Calculated properties

amorphous InGaZnO4 (cooled at 270 K/ps), O atom (bonded to 3 Ga; 3.01 Å from the defect) at an O vacancy (charge 0; the missing O was bonded to 1 In, 2 Ga and 1 Zn; nearest metals In at 1.2 Å, Ga at 1.7 Å, Ga at 2.3 Å, Zn at 2.6 Å and In at 3.6 Å) | HSE06 on r2SCAN geometries (remark: such values missed their lab check; a learned potential made the glass) | nuclear quadrupole coupling constant C_Q of ¹⁷O 5.85 MHz
a-In–Ga–Zn–O with cation ratio In:Ga:Zn = 1:3:2, O atom (bonded to 1 In and 2 Ga at 1.84 to 2.14 Å) (the higher in coupling of 2 such), defect-free, melt-quenched sample 5 | HSE06 on r2SCAN geometries (remark: such values missed their lab check; a learned potential made the glass) | nuclear quadrupole coupling constant C_Q of ¹⁷O 6.47 MHz
a-In–Ga–Zn–O with cation ratio In:Ga:Zn = 1:1:2, O atom (bonded to 4 Zn at 1.90 to 2.05 Å), defect-free, melt-quenched sample 5 | r2SCAN (remark: such values missed their lab check; a learned potential made the glass) | nuclear quadrupole coupling constant C_Q of ¹⁷O -0.83 MHz | asymmetry parameter η of the electric field gradient tensor 0.63
a-In–Ga–Zn–O with cation ratio In:Ga:Zn = 3:1:2, O atom (bonded to 3 In and 1 Zn; 3.88 Å from the defect) at an O vacancy holding one H (charge -1; as H on metal; the missing O was bonded to 2 In and 1 Ga; nearest metals Ga at 1.8 Å, In at 2.2 Å, In at 2.4 Å, Ga at 3.4 Å and Zn at 3.5 Å) | LAK on r2SCAN geometries (remark: such values missed their lab check; a learned potential made the glass; it may ionize in a larger cell; metals trap two of the electrons, and in HSE06 such forms are almost never as stable as charge +1) | nuclear quadrupole coupling constant C_Q of ¹⁷O -1.44 MHz
amorphous In-Ga-Zn oxide (In:Ga:Zn = 2:2:1), O atom (bonded to 4 In; 3.94 Å from the defect) at interstitial H (charge -1; as a hydroxyl; nearest metals Zn at 2.6 Å, In at 2.7 Å, In at 2.8 Å, In at 3.0 Å and Ga at 3.2 Å) | HSE06 on r2SCAN geometries (remark: such values missed their lab check; a learned potential made the glass; metals trap two of the electrons, and in HSE06 such forms are almost never as stable as charge +1; includes a lasting rearrangement of the glass) | nuclear quadrupole coupling constant C_Q of ¹⁷O -3.36 MHz
amorphous In-Ga-Zn oxide (In:Ga:Zn = 2:1:1), O atom (bonded to 1 In and 3 Zn at 1.99 to 2.22 Å), defect-free, quenched sample 6 | r2SCAN with semicore states (remark: such values missed their lab check; a learned potential made the glass) | nuclear quadrupole coupling constant C_Q of ¹⁷O -1.77 MHz
a-InZnO (In:Zn = 1:5), O atom (bonded to 1 In and 3 Zn; 3.53 Å from the defect) at interstitial H (charge -1; as H on metal; nearest metals Zn at 1.7 Å, Zn at 1.9 Å, Zn at 2.3 Å, Zn at 2.6 Å and Zn at 3.1 Å) | LAK on r2SCAN geometries (remark: such values missed their lab check; a learned potential made the glass; usually not the lowest form at this charge) | nuclear quadrupole coupling constant C_Q of ¹⁷O -1.84 MHz
Ga₂O₃ with an amorphous structure, O atom (bonded to 3 Ga; 3.73 Å from the defect) at interstitial H (charge -1; as a hydroxyl; nearest metals Ga at 2.6 Å, Ga at 2.6 Å, Ga at 2.8 Å, Ga at 2.9 Å and Ga at 3.1 Å) | HSE06 on r2SCAN geometries (remark: such values missed their lab check; a learned potential made the glass; metals trap two of the electrons, and in HSE06 such forms are almost never as stable as charge +1; includes a lasting rearrangement of the glass) | nuclear quadrupole coupling constant C_Q of ¹⁷O 5.83 MHz
a-In–Ga–Zn–O with cation ratio In:Ga:Zn = 4:1:1, O atom (bonded to 3 In and 1 Zn; 3.42 Å from the defect) at an O vacancy holding one H (charge -1; as H on metal; the missing O was bonded to 3 In and 1 Zn; nearest metals Ga at 1.7 Å, In at 1.7 Å, In at 2.5 Å, In at 2.9 Å and Zn at 3.2 Å) | HSE06 on r2SCAN geometries (remark: such values missed their lab check; a learned potential made the glass; metals trap two of the electrons, and in HSE06 such forms are almost never as stable as charge +1) | nuclear quadrupole coupling constant C_Q of ¹⁷O 2.22 MHz
a-In–Ga–Zn–O with cation ratio In:Ga:Zn = 1:1:4, O atom (bonded to 1 In and 2 Zn at 1.86 to 2.08 Å), defect-free, melt-quenched sample 4 | HSE06 on r2SCAN geometries (remark: such values missed their lab check; a learned potential made the glass) | nuclear quadrupole coupling constant C_Q of ¹⁷O 5.03 MHz
amorphous In-Ga-Zn oxide (In:Ga:Zn = 2:1:2), O atom (bonded to 3 In and 1 Ga; 2.99 Å from the defect) at an O vacancy holding one H (charge -1; as H on metal; the missing O was bonded to 1 In, 1 Ga and 1 Zn; nearest metals Ga at 1.9 Å, Zn at 1.9 Å, In at 2.2 Å, In at 3.5 Å and Ga at 3.5 Å) | LAK on r2SCAN geometries (remark: such values missed their lab check; a learned potential made the glass; it may ionize in a larger cell; metals trap two of the electrons, and in HSE06 such forms are almost never as stable as charge +1) | nuclear quadrupole coupling constant C_Q of ¹⁷O 2.82 MHz
amorphous In-Ga-Zn oxide (In:Ga:Zn = 1:3:6), O atom (bonded to 4 Zn; 3.65 Å from the defect) at an O vacancy holding one H (charge -1; as H on metal; the missing O was bonded to 1 Ga and 3 Zn; nearest metals Ga at 1.8 Å, Zn at 1.9 Å, Zn at 2.2 Å, Zn at 2.6 Å and Zn at 3.3 Å) | LAK on r2SCAN geometries (remark: such values missed their lab check; a learned potential made the glass; metals trap two of the electrons, and in HSE06 such forms are almost never as stable as charge +1) | nuclear quadrupole coupling constant C_Q of ¹⁷O 2.32 MHz